Within r2SCAN meta-GGA, the Ba-Ag-Al compound Ba$_2$Ag$_5$Al$_5$ (Pmmm, #47) is found to have a CIE 1976 lightness of 82, a colour parameter a* of -1, a CIELAB b* of 2 and a CIELAB chroma of 2. Within r2SCAN meta-GGA, the Y-Rh-In compound Y$_2$Rh$_2$In$_3$ (C2/m, #12) is found to have an average Bader charge of Y of 1.65 e, an average Bader charge of Rh of -1.45 e and an average Bader charge of In of -0.13 e. SrCa3Mn3TiO12 (Amm2) was studied in r2SCAN+U, where its hole effective mass along [100] equals 1.4 m_e, its m$_h$* (∥ c) equals 2.1 m_e and its hole effective mass along b equals 2.1 m_e. CoSb$_2$F$_8$ (C2/m, #12) was studied in HSE06 hybrid DFT, where its computed direct band gap equals 4.56 eV and its computed E$_{gap}$ with SO coupling equals 4.54 eV.